Calculated properties

r2SCAN molecular dynamics gives one impact of a neutral 50 eV Ar atom on pristine monoclinic HfO2(-111) (75° from the surface normal, b = 1.67 Å from Hf (0.9 Å below top) and b = 1.94 Å from O (0.4 Å below top), T_slab = 0 K, at the peak-force instant of the projectile) (remark: one trajectory, not a mean) a net force on the projectile of 20.0 eV/Å, a projectile–Hf nearest-neighbor distance of 1.95 Å, a depth z of the projectile (z = 0 at the topmost host atom, z > 0 below) of -0.92 Å and a projectile kinetic energy of 43.81 eV.